| Compound | Space group | Case | Method | E_surf [J/m2] |
|---|---|---|---|---|
| P2H | C2/m | (10-1) surface | r²SCAN+rVV10 | 0.16 |